Relaxed structures from a DFT study of the etch step (*Ge)GeCl3 + H(g) → *Ge• + GeHCl3(g) (H• breaking the last Ge-Ge back bond) on Ge(111), with one H on each top Ge atom

They can include metastable forms and reference structures, such as a clean host or a free molecule. Learned potentials proposed many of the starting structures, and made any amorphous part.

A slab (Cl3Ge55H18, net moment 1 μB), relaxed in r2SCAN+rVV10 with the first 27 atoms held:
76
Lattice="11.9997 0 0 -5.9999 10.3921 0 0 0 27.5" pbc="T T F"
H 0 0 6
H 4 0 6
H 8 0 6
H -2 3.464 6
H 2 3.464 6
H 6 3.464 6
H -4 6.928 6
H 0 6.928 6
H 4 6.928 6
Ge 0 0 7.541
Ge 4 0 7.541
Ge 8 0 7.541
Ge -2 3.464 7.541
Ge 2 3.464 7.541
Ge 6 3.464 7.541
Ge -4 6.928 7.541
Ge 0 6.928 7.541
Ge 4 6.928 7.541
Ge 0 2.309 8.358
Ge 4 2.309 8.358
Ge 8 2.309 8.358
Ge -2 5.773 8.358
Ge 2 5.773 8.358
Ge 6 5.773 8.358
Ge -4 9.237 8.358
Ge 0 9.237 8.358
Ge 4 9.237 8.358
Ge -0.001 2.31 10.795
Ge 4.001 2.307 10.789
Ge 8.005 2.309 10.795
Ge -1.998 5.769 10.795
Ge 1.999 5.77 10.799
Ge 6.004 5.77 10.799
Ge -3.998 9.236 10.789
Ge 0 9.236 10.788
Ge 4.001 9.239 10.799
Ge 2.003 1.152 11.596
Ge 6.003 1.152 11.596
Ge 10.003 1.153 11.623
Ge 0.002 4.616 11.624
Ge 4.003 4.614 11.615
Ge 8.004 4.615 11.622
Ge -1.998 8.08 11.596
Ge 2.001 8.081 11.613
Ge 6.005 8.081 11.614
Ge 2.007 1.149 14.025
Ge 5.998 1.149 14.025
Ge -1.998 8.086 14.025
Ge 10.003 1.151 14.066
Ge 0.004 4.616 14.068
Ge 4.005 4.578 14.063
Ge 8.006 4.614 14.065
Ge 1.97 8.098 14.062
Ge 6.037 8.097 14.063
Ge 4.005 6.925 14.749
Ge 0.016 0.014 14.845
Ge 7.992 0.015 14.845
Ge 1.995 3.44 14.845
Ge 6.017 3.44 14.844
Ge -1.994 3.459 14.85
Ge -3.972 6.923 14.844
Ge -0.02 6.927 14.844
Ge -1.996 10.389 14.817
H 0.066 0.032 16.379
H 7.947 0.03 16.38
H 2.01 3.389 16.38
H 6.013 3.386 16.378
H -1.993 3.458 16.39
H -3.93 6.953 16.379
H -0.059 6.962 16.379
H -1.994 10.387 16.357
Ge 3.995 6.921 17.188
Cl 2.258 5.921 18.003
Cl 3.981 8.907 18.042
Cl 5.702 5.927 18.063
H 3.571 7.007 20.498

A slab (Cl3Ge55H18, net moment 1 μB), relaxed in r2SCAN+rVV10 with the first 27 atoms held:
76
Lattice="11.9997 0 0 -5.9999 10.3921 0 0 0 27.5" pbc="T T F"
H 0 0 6
H 4 0 6
H 8 0 6
H -2 3.464 6
H 2 3.464 6
H 6 3.464 6
H -4 6.928 6
H 0 6.928 6
H 4 6.928 6
Ge 0 0 7.541
Ge 4 0 7.541
Ge 8 0 7.541
Ge -2 3.464 7.541
Ge 2 3.464 7.541
Ge 6 3.464 7.541
Ge -4 6.928 7.541
Ge 0 6.928 7.541
Ge 4 6.928 7.541
Ge 0 2.309 8.358
Ge 4 2.309 8.358
Ge 8 2.309 8.358
Ge -2 5.773 8.358
Ge 2 5.773 8.358
Ge 6 5.773 8.358
Ge -4 9.237 8.358
Ge 0 9.237 8.358
Ge 4 9.237 8.358
Ge 0.003 2.308 10.791
Ge 4.002 2.308 10.793
Ge 8.002 2.308 10.791
Ge -1.998 5.773 10.791
Ge 2.003 5.772 10.799
Ge 6.001 5.772 10.799
Ge -3.998 9.236 10.793
Ge 0.002 9.236 10.793
Ge 4.002 9.235 10.799
Ge 2.004 1.152 11.605
Ge 6.003 1.152 11.605
Ge 10.003 1.154 11.606
Ge 0.002 4.616 11.606
Ge 4.004 4.615 11.623
Ge 8.005 4.616 11.606
Ge -1.997 8.081 11.605
Ge 2.003 8.081 11.622
Ge 6.004 8.081 11.623
Ge 2.007 1.15 14.039
Ge 6.002 1.15 14.039
Ge 10.005 1.155 14.041
Ge 0.002 4.614 14.041
Ge 8.009 4.613 14.041
Ge -1.996 8.083 14.04
Ge 4.006 4.581 14.076
Ge 1.974 8.097 14.075
Ge 6.035 8.096 14.076
Ge 0.006 0.019 14.843
Ge 8.005 0.019 14.843
Ge 1.986 3.449 14.843
Ge 6.027 3.448 14.843
Ge -1.993 3.459 14.829
Ge -3.973 6.912 14.843
Ge -0.015 6.913 14.843
Ge 4.005 6.924 14.777
Ge -1.995 10.389 14.831
H 0.012 0.052 16.379
H 8.004 0.052 16.379
H 1.96 3.426 16.378
H 6.058 3.425 16.379
H -1.991 3.458 16.37
H -3.939 6.897 16.379
H -0.044 6.898 16.379
H -1.992 10.388 16.371
Ge 4.008 6.922 17.237
Cl 4.009 4.941 18.1
Cl 2.293 7.911 18.104
Cl 5.722 7.913 18.104
H 3.992 6.876 20.795

A slab (Cl3Ge55H18, net moment 1 μB), relaxed in r2SCAN+rVV10 with the first 27 atoms held:
76
Lattice="11.9997 0 0 -5.9999 10.3921 0 0 0 27.5" pbc="T T F"
H 0 0 6
H 4 0 6
H 8 0 6
H -2 3.464 6
H 2 3.464 6
H 6 3.464 6
H -4 6.928 6
H 0 6.928 6
H 4 6.928 6
Ge 0 0 7.541
Ge 4 0 7.541
Ge 8 0 7.541
Ge -2 3.464 7.541
Ge 2 3.464 7.541
Ge 6 3.464 7.541
Ge -4 6.928 7.541
Ge 0 6.928 7.541
Ge 4 6.928 7.541
Ge 0 2.309 8.358
Ge 4 2.309 8.358
Ge 8 2.309 8.358
Ge -2 5.773 8.358
Ge 2 5.773 8.358
Ge 6 5.773 8.358
Ge -4 9.237 8.358
Ge 0 9.237 8.358
Ge 4 9.237 8.358
Ge -0.001 2.31 10.795
Ge 4.002 2.308 10.788
Ge 8.005 2.309 10.794
Ge -1.998 5.769 10.794
Ge 2 5.771 10.8
Ge 6.004 5.771 10.8
Ge -3.998 9.236 10.788
Ge 0.002 9.236 10.788
Ge 4.002 9.238 10.8
Ge 2.004 1.152 11.595
Ge 6.003 1.152 11.595
Ge 10.004 1.153 11.623
Ge 0.003 4.616 11.622
Ge 4.003 4.615 11.617
Ge 8.005 4.616 11.623
Ge -1.996 8.081 11.595
Ge 2.002 8.081 11.616
Ge 6.005 8.081 11.617
Ge 2.008 1.15 14.025
Ge 6.001 1.149 14.024
Ge -1.996 8.084 14.024
Ge 10.005 1.151 14.066
Ge 0.006 4.616 14.065
Ge 4.006 4.579 14.067
Ge 8.006 4.614 14.066
Ge 1.972 8.098 14.066
Ge 6.037 8.097 14.066
Ge 0.018 0.015 14.847
Ge 7.994 0.016 14.845
Ge 1.996 3.44 14.845
Ge 6.019 3.439 14.846
Ge -1.992 3.459 14.847
Ge -3.97 6.923 14.845
Ge -0.018 6.925 14.845
Ge 4.005 6.924 14.758
Ge -1.994 10.388 14.814
H 0.069 0.035 16.381
H 7.949 0.035 16.38
H 2.005 3.386 16.38
H 6.014 3.383 16.38
H -1.99 3.458 16.387
H -3.926 6.954 16.38
H -0.058 6.956 16.38
H -1.992 10.388 16.354
Ge 4.007 6.921 17.2
Cl 2.285 5.93 18.05
Cl 5.724 5.924 18.053
Cl 4.011 8.905 18.057
H 3.983 6.966 20.8
